Simulation summary

With DFT (LDA), we obtain for Ti2HfMoC4 in C2/m (-2.4% uniaxial strain along [010]) a volume per atom of 10 Å3/atom.